r²SCAN+rVV10 predicts that an O atom (in C3H6O; bonded to C, and to Si of the surface) of reacted acetone (inserted into a surface Si-Si bond) on Cl-covered Si(100)-p(2×1) with all dimers doubly occupied (one Cl per dimer Si) (surface coverage 0.85 nm⁻²) (remark: other products may be lower) has a d(O–C) of 1.45 Å, an O–Si bond length to the surface of 1.64 Å and a height above the topmost non-hydrogen atom of the adsorbate-free surface of -1.1 Å.